{"compound": "Ge3SnSi2N8", "space_group": "Pm, #6", "method": "PBE+D2", "remark": "doubtful: it includes the strain energy of another functional's geometry", "energy of mixing from Ge3Si3N8 and Ge3Sn3N8 in the Pm structure [meV/atom]": 31.77}
{"compound": "Ge3Sn2SiN8", "space_group": "Pm, #6", "method": "PBEsol+D3", "energy of mixing from Ge3Si3N8 and Ge3Sn3N8 in the Pm structure [meV/atom]": 17.47}